Computed values

H-covered Si(110) with one adatom bound to each topmost Si, etch step (*Si)SiCl3 + HCl(g) → *SiH + SiCl4(g) (HCl breaking the last Si-Si back bond; once the site has reacted with 2 HCl), 1.25 nm² slab model | r2SCAN+rVV10 (remark: may include the relief of strain in an etched pit) | zero-point correction to the reaction energy (from the separated reactants to the separated products) 0.06 eV
O vacancy with 2 added H atoms near the amorphous Al2O3/amorphous InGaZnO4 interface, 2.4 Å deep in a-InGaZnO4, measured from interface 1 | HISS (remark: one site in one model; a nearby site is lower; a lower state of another sort isn't counted; a lower structure may be missing; the passivant doesn't stay bonded at the defect; includes a wider rearrangement of the stack; not checked against measurements) | binding energy (positive if bound) relative to 2 free H atoms (Fermi level at the VBM of amorphous InGaZnO4) 12.00 eV | binding energy (positive if bound) relative to 2 free H atoms (Fermi level at mid-gap of amorphous InGaZnO4) 8.45 eV
a-InGaZnO4, reaction Zn-O + HF → Zn-F + H-O of one molecule with one Zn-O bond, at one 2 Å bond picked for a low transition state, with the attacked Zn bonded to 4 O, and the leaving O to 1 Ga, 2 Zn and 1 In at angles of 111°, 120° and 122° to the bond, in the product | r2SCAN+rVV10 (remark: a learned potential made the glass; other bonds change too; the molecule falls apart with no barrier) | distance from the attacked Zn to the leaving O 3.17 Å | distance from the attacked Zn to the molecule's F 2.15 Å | distance from the molecule's F to the transferred H 1.43 Å | distance from the leaving O to the transferred H 1.01 Å
α-cristobalite SiO2(101) surface with 4.9 single silanols/nm², etch step (*O)3Si(OH) + H2O(g) → (*O)2Si(OH)2 + *OH (H2O breaking the Si-O back bond, with a neighbouring group of the surface as the proton's relay), 1.63 nm² slab model | r2SCAN+rVV10 | zero-point correction to the activation barrier (from the adsorbed state) -0.10 eV | zero-point correction to the transition-state energy (relative to the separated reactants) 0.01 eV | zero-point correction to the adsorption energy before reaction 0.11 eV | zero-point correction to the reaction energy (from the separated reactants to the product) 0.11 eV